First-principles data

Formula & Symmetry & Case & Method & Remark & Result \\
\hline
rhombohedral magnesium germanium nitride (MgGeN$_{2}$) & R3m & -2.4% biaxial strain in the (0001) plane & PET-MAD-S 1.6 (machine-learned potential) & - & volume per atom 11 Å³/atom \\
tetragonal AlB$_{2}$N$_{2}$P & I$\bar{4}$m2 & -1.2% uniaxial strain along [100] & PBEsol & without LO-TO splitting & highest-frequency Γ mode without LO–TO splitting 945 cm⁻¹ \\